First-principles data

Calculations on Co2CuGe3 (C2/m, no. 12) with r2SCAN yield a theoretical density of 8.19 g/cc, an energy relative to competing phases of 96 meV atom⁻¹, an E_coh per atom of 4.14 eV atom⁻¹ and a total DOS at the Fermi energy of 0.39 per eV per atom. With r2SCAN, we obtain for Fe3CoAl4 (R3, no. 146) (no spin) a theoretical density of 5.83 g/cc, an E_coh per atom of 4.14 eV atom⁻¹ and a total DOS at the Fermi energy of 1.098 per eV per atom. With r²SCAN+U, we obtain for Lu2NiO5 (C2/m, no. 12) a theoretical density of 8.49 g/cc and an energy relative to competing phases of 64 meV atom⁻¹. With r2SCAN, we obtain for Ti4Mn (I4/m) a theoretical density of 5.25 g/cc, an energy relative to competing phases of 13 meV atom⁻¹, an E_coh per atom of 4.43 eV atom⁻¹ and a total DOS at the Fermi energy of 1.07 per eV per atom. Calculations on Cu3VO3 (C2/m, no. 12) with r²SCAN+U yield a theoretical density of 6.25 g/cc, an energy relative to competing phases of 49 meV atom⁻¹ and a total DOS at the Fermi energy of 0.14 per eV per atom. With r2SCAN, we obtain for La2NbO4 (I4/m, no. 87) a theoretical density of 6.10 g/cc, an energy relative to competing phases of 82 meV atom⁻¹ and an E_coh per atom of 6.88 eV atom⁻¹. Calculations on Fe3Co3C (Pbcm, no. 57) with r2SCAN yield a theoretical density of 8.34 g/cc, an energy relative to competing phases of 331 meV atom⁻¹, an E_coh per atom of 4.97 eV atom⁻¹ and a total DOS at the Fermi energy of 0.77 per eV per atom. With r2SCAN, we obtain for MoRh2Cu (P63/mmc, no. 194) a theoretical density of 11.00 g/cc, an energy relative to competing phases of 152 meV atom⁻¹, an E_coh per atom of 5.14 eV atom⁻¹ and a total DOS at the Fermi energy of 0.76 per eV per atom. With r2SCAN, we obtain for FeCoCu2Be3 (Cmcm, no. 63) a theoretical density of 6.74 g/cc, an E_coh per atom of 4.18 eV atom⁻¹ and a total DOS at the Fermi energy of 0.329 per eV per atom. Calculations on ZrTi2Fe2Rh3Sn3 (P3m1, no. 156) with r2SCAN yield a theoretical density of 8.73 g/cc, an energy relative to competing phases of 28 meV atom⁻¹, an E_coh per atom of 5.17 eV atom⁻¹ and a total DOS at the Fermi energy of 0.40 per eV per atom. Calculations on IrSiO4 (P21, no. 4) with r2SCAN yield a theoretical density of 6.91 g/cc, an energy relative to competing phases of 78 meV atom⁻¹, an E_coh per atom of 5.77 eV atom⁻¹ and a total DOS at the Fermi energy of 0.26 per eV per atom. With r²SCAN+U, we obtain for NiCr3O6 (R-3m, no. 166) a theoretical density of 4.90 g/cc, an energy relative to competing phases of 240 meV atom⁻¹ and a total DOS at the Fermi energy of 0.24 per eV per atom. Calculations on MnFe2B2 (P4/mbm, no. 127) with r2SCAN yield a theoretical density of 7.00 g/cc, an energy relative to competing phases of 72 meV atom⁻¹, an E_coh per atom of 5.24 eV atom⁻¹ and a total DOS at the Fermi energy of 0.31 per eV per atom. With r²SCAN+rVV10, we obtain for TiTe (P63/mmc, no. 194) a theoretical density of 6.42 g/cc, an E_coh per atom of 4.49 eV atom⁻¹ and a total DOS at the Fermi energy of 0.415 per eV per atom. Calculations on Mn2Te2Se (P-1) with r²SCAN+rVV10 yield a theoretical density of 6.18 g/cc, an energy relative to competing phases of 50 meV atom⁻¹, an E_coh per atom of 3.50 eV atom⁻¹ and a total DOS at the Fermi energy of 0.30 per eV per atom. Calculations on Mg3ZrO5 (C2/m, no. 12) with r2SCAN yield a theoretical density of 4.55 g/cc, an energy relative to competing phases of 52 meV atom⁻¹ and an E_coh per atom of 5.96 eV atom⁻¹. With r2SCAN, we obtain for InGeO (C2/m) a theoretical density of 5.27 g/cc, an energy relative to competing phases of 97 meV atom⁻¹ and an E_coh per atom of 3.97 eV atom⁻¹. With r2SCAN, we obtain for InMoN2 (P-31m, no. 162) a theoretical density of 7.85 g/cc, an energy relative to competing phases of 66 meV atom⁻¹, an E_coh per atom of 4.70 eV atom⁻¹ and a total DOS at the Fermi energy of 0.11 per eV per atom. Calculations on CrP2O7 (P21/c) with r²SCAN+U yield a theoretical density of 3.08 g/cc and an energy relative to competing phases of 23 meV atom⁻¹. With r²SCAN+rVV10, we obtain for AlAsS3 (C2/m, no. 12) a theoretical density of 3.03 g/cc, an energy relative to competing phases of 50 meV atom⁻¹ and an E_coh per atom of 3.87 eV atom⁻¹. With r2SCAN, we obtain for In3C2 (Pmmm) a theoretical density of 6.24 g/cc, an energy relative to competing phases of 217 meV atom⁻¹, an E_coh per atom of 4.27 eV atom⁻¹ and a total DOS at the Fermi energy of 0.30 per eV per atom. Calculations on MnAlO3(OH) (Pm, no. 6) with r²SCAN+rVV10 yield a theoretical density of 4.40 g/cc, an energy relative to competing phases of 36 meV atom⁻¹ and an E_coh per atom of 5.30 eV atom⁻¹. With r²SCAN+U, we obtain for GaV2O4 (I41/amd, no. 141) a theoretical density of 5.32 g/cc and an energy relative to competing phases of -45 meV atom⁻¹. Calculations on MnFeO2(OH) (Pbcn, no. 60) with r²SCAN+U+rVV10 yield a theoretical density of 4.57 g/cc and an energy relative to competing phases of 42 meV atom⁻¹. Calculations on MnFeSe2I (Pmmm, no. 47) with r²SCAN+rVV10 yield a theoretical density of 4.67 g/cc, an energy relative to competing phases of 300 meV atom⁻¹, an E_coh per atom of 3.37 eV atom⁻¹ and a total DOS at the Fermi energy of 0.53 per eV per atom. Calculations on HfAgSn2 (P4/mmm) with r2SCAN yield a theoretical density of 9.21 g/cc, an energy relative to competing phases of 134 meV atom⁻¹, an E_coh per atom of 4.00 eV atom⁻¹ and a total DOS at the Fermi energy of 0.36 per eV per atom. With r2SCAN, we obtain for ZrTi2Cr3Ge3 (Amm2, no. 38) a theoretical density of 6.57 g/cc, an energy relative to competing phases of 58 meV atom⁻¹, an E_coh per atom of 4.59 eV atom⁻¹ and a total DOS at the Fermi energy of 0.41 per eV per atom. With r2SCAN, we obtain for CrNiSi2 (R3, no. 146) (no spin) a theoretical density of 6.05 g/cc, an E_coh per atom of 4.64 eV atom⁻¹ and a total DOS at the Fermi energy of 0.574 per eV per atom. Calculations on GeN (Cmc21) with r2SCAN yield a theoretical density of 4.84 g/cc, an energy relative to competing phases of 95 meV atom⁻¹ and an E_coh per atom of 4.38 eV atom⁻¹. With r2SCAN, we obtain for Zn3Ta2O8 (C2/c) a theoretical density of 7.16 g/cc, an energy relative to competing phases of -1 meV atom⁻¹ and an E_coh per atom of 5.75 eV atom⁻¹. Calculations on TiMnFeGa (F-43m, no. 216) with r²SCAN+rVV10 yield a theoretical density of 7.02 g/cc, an E_coh per atom of 4.36 eV atom⁻¹ and a total DOS at the Fermi energy of 0.494 per eV per atom. Calculations on Ta2N (I41/amd, no. 141) (no spin) with r2SCAN yield a theoretical density of 15.83 g/cc, an E_coh per atom of 7.84 eV atom⁻¹ and a total DOS at the Fermi energy of 0.363 per eV per atom. In the lab, Ta2N (P63/mmc) shows a cohesive energy of 7.98 eV per atom (atomization enthalpy at 298 K, thermochemical cycle). In the lab, Ta2N (hexagonal) shows a density of 15.81 g/cm³.